First-principles data

orthorhombic La2NiTe6 (space group Amm2) by r²SCAN -> ρ 6.79 g/cm³, energy relative to the most stable decomposition products 80 meV atom⁻¹, cohesive energy E_c 3.98 eV/atom, DOS(E_F) 0.34 per eV per atom
triclinic TeSe (space group P1) by r²SCAN+rVV10 -> ρ 5.69 g/cm³, energy relative to the most stable decomposition products 2 meV atom⁻¹, cohesive energy E_c 2.62 eV/atom
orthorhombic MgZr2N3 (space group Immm) by r²SCAN -> ρ 5.94 g/cm³, energy relative to the most stable decomposition products 19 meV atom⁻¹, cohesive energy E_c 6.30 eV/atom, DOS(E_F) 0.20 per eV per atom
orthorhombic CaRu2H6 (space group Pnma) by r²SCAN -> ρ 5.64 g/cm³, energy relative to the most stable decomposition products 32 meV atom⁻¹, cohesive energy E_c 3.51 eV/atom